Simulation summary

Crystal & Symmetry & Case & Functional & Remark & Result \\
\hline
CoNiPt2 & P-1 & - & DFT-PBEsol & - & mean distance from Co to its 12 nearest neighbours 2.622 Å \\
Zr2PtNi2 & P4/mbm, #127 & (100) surface plane, 3.4 Å thick film & DFT (r2SCAN) & doubtful & density of states within about 0.2 eV of the Fermi level 0.950 states/eV per atom \\
purple plague (AuAl2) & Fm-3m, #225 & Ge_Al, site fraction 1/16 & DFT-PBEsol & - & substitution energy 0.76 eV \\
Mg2Ge2PSb2As & C2 & - & DFT-PBEsol & - & bulk modulus 50 GPa \\
Mo2Se3Te & Pm, #6 & two-dimensional (2D) nanosheet, thickness of 2 layers & rMS-RPBEl & - & density of states within about 0.2 eV of the Fermi level 0.168 states/eV per atom \\
CuMoO4-III & P-1 & (001) surface, 5.8 Å film & DFT-PBEsol & not the ground state; doubtful: two programs disagree under PBEsol & magnetic moment 0.15 μB per atom \\
PdCu2 & I4/mmm, #139 & neutral H_i, 27-atom simulation cell, Pd-rich chemical potentials & DFT (r2SCAN) & - & formation energy 0.22 eV \\
PdPtGe & P63mc & (10-10) surface, 14.2 Å film & DFT (r2SCAN) & - & density of states within about 0.2 eV of the Fermi level 0.372 states/eV per atom \\
ZrHgS2 & R-3m, #166 & (11-20) surface plane, 5.4 Å thick film & DFT (r2SCAN) & - & surface energy 0.73 J/m² \\
Hf5Si3 & P-31m, #162 & Sr_Hf (15-fold site), site fraction 1/30 & DFT (r2SCAN) & - & substitution energy 2.57 eV \\
Hf2Zn & I4/mmm & - & DFT-PBEsol & - & density of states within about 0.2 eV of the Fermi level 0.746 states/eV per atom; mean Fermi velocity 3.886 10⁵ m/s \\
Ti6ZnTe2 & P-62m, #189 & neutral V_Ti (11-fold site), relative to the pure elements, supercell of 27 atoms & DFT-PBEsol & - & formation energy 1.54 eV \\
SnGe13 & R3m, #160 & neutral V_Ge (site 12 of 13), 42-atom host supercell & hybrid DFT (HSE06) & - & calculated gap between filled and empty levels 0.000 eV \\
Co2Pt & C2/m, #12 & (100) surface plane, 7.7 Å thick film & DFT-PBEsol & - & surface energy 2.58 J/m² \\
Ta3TiC4 & I4/mmm, #139 & (100) surface plane, 8.8 Å thick film & DFT-PBEsol & - & density of states within about 0.2 eV of the Fermi level 0.264 states/eV per atom \\
BaAl2Si2 & I4/mmm, #139 & (101) surface plane, 8.0 Å thick film & hybrid DFT (HSE06) & - & calculated band gap 0.00 eV \\
Ba2Zn & I4/mmm, #139 & (110) surface plane, 5.7 Å thick film & PET-OMat-S (machine-learned potential) & - & surface energy 0.27 J/m² \\
Ca3C3Cl2 & Cmcm & Sr substituting for Ca (8-fold site), 1 in 12 & DFT (r2SCAN) & - & lattice constant a 3.865 Å; lattice constant b 13.47 Å; lattice constant c 11.51 Å; mean distance from the doped site to its 8 nearest neighbours 2.820 Å; change in volume per atom 1.332 % \\
Zr2TiO6 & P42/mnm & (100) surface, 9.5 Å film & DFT-PBEsol & - & surface energy 1.03 J/m² \\
Y5Ga2Sn & Fmmm, #69 & In_Sn, site fraction 1/4 & HISS & - & density of states within about 0.4 eV of the Fermi level 0.618 states/eV per atom \\
petedunnite (CaZnSi2O6) & - & Ga_Si, site fraction 1/8 & r2SCAN+rVV10 & - & net spin moment of the cell 1 μB; largest spin moment on one atom 0.345 μB \\
YAgS2 & P3m1, #156 & - & DFT (LDA) & - & electron effective mass 0.27 electron masses \\
Hf2TaNb3C6 & P-3m1 & neutral C vacancy (next to 6 Nb), 48-atom cell & DFT (r2SCAN) & - & mean outward shift of the defect site's first shell of neighbours 0.070 Å; largest shift of a host atom 0.077 Å \\
P2S5 & C2/c, #15 & Si_P, site fraction 1/8 & rVV10 & doubtful & net spin moment of the cell 0.365 μB; largest spin moment on one atom 0.121 μB \\
Sr4In2Ga & R-3m, #166 & - & hybrid DFT (HSE06) & - & density of states within about 0.2 eV of the Fermi level 0.800 states/eV per atom \\
AsPN2F4 & Cm, #8 & - & HSE06+BSE & - & binding energy of the lowest direct exciton 2.175 eV; energy of the lowest bright exciton 4.421 eV; refractive index at 589 nm with excitons 1.682 \\
Sn4Cd2Te5S & Cmmm, #65 & - & DFT (r2SCAN) & - & mean distance from Te to its 6 nearest neighbours 3.143 Å \\
MnCo2 & Cmcm, #63 & (010) surface plane, 12.7 Å thick film & MEAM (force field) & - & surface energy 1.73 J/m² \\
CaNi3Si2 & P6/mmm, #191 & neutral N_i, relative to the pure elements, supercell of 36 atoms & DFT (r2SCAN) & - & formation energy 0.18 eV \\
AuAgIn & P4/nmm, #129 & (100) surface plane, 8.9 Å thick film & DFT (LDA) & - & calculated band gap 0.00 eV \\
MnRuNiGa & F-43m & - & hybrid DFT (HSE06) & - & volume 13.1 Å³ per atom \\
La2Pt2Pd4B & I4/mmm, #139 & Ni_Pt, site fraction 1/8 & DFT-PBEsol & - & substitution energy 1.19 eV \\